Task: estimate the r²SCAN result for Ni-site Pd (site 3 of 3) in MoNi<sub>5</sub> in Cmmm (1 in every 30 substituted).
Answer: substitution energy 0.14 eV

Q: What does HSE give for Cd substituting for Nb in Nb3Te4 in P63/m (1 in 18) (remark: doubtful: it includes the strain energy of another functional's geometry)?
A: The substitution energy is 1.78 eV.

Task: estimate the optB88-vdW result for As-site Si in BaCaAs<sub>2</sub> in P-6m2 (1 in every 16 substituted) (remark: doubtful: it includes the strain energy of another functional's geometry).
Answer: substitution energy 1.88 eV

Q: What does BEEF-vdW give for La-site Lu (15-fold site) in La<sub>3</sub>Cu in Pnma (1 in every 24 substituted) (remark: doubtful: it includes the strain energy of another functional's geometry)?
A: The substitution energy is 0.09 eV.